According to HSE06, AlZn15S10Te6 [P1] (remark: doubtful) has a largest spin moment on one atom of 0.000 μB.
According to PBEsol+D3, a strontium-on-barium substitution in BaLa₂ZnO₅ [No. 140] (sublattice concentration 1/4) (remark: doubtful: it includes the strain energy of another functional's geometry) has a substitution energy of 0.27 eV.
According to PBEsol, the (100) surface of Ti3CN2 [P4/nmm] (4.5 Å film) has a surface energy of 3.46 J/m².
According to r2SCAN+D3(BJ), a neutral Te vacancy (6-fold site) in Te3As4 [R-3m] (49-atom cell) has a density of states within about 0.4 eV of the Fermi level of 0.350 states/eV per atom.
At the HSE12 level, the (100) face of lutetium scandate [No. 62] (thickness t = 8.4 Å) shows an ionization potential of 7.05 eV.
At the MACE-MPA-0 (machine-learned potential) level, La₅Pb₂O₁₂ [No. 12] shows a bulk modulus of 117 GPa.
At the r²SCAN level, a neutral Au-on-Zn antisite (site 1 of 3) in Ba2Au3Zn4Ge [P-4m2] (30-atom cell, from the pure elements) shows a formation energy of -0.17 eV.
At the PBEsol level, the (010) face of cobalt phosphosulfide [No. 31] (thickness t = 4.4 Å) shows a surface energy of 1.76 J/m².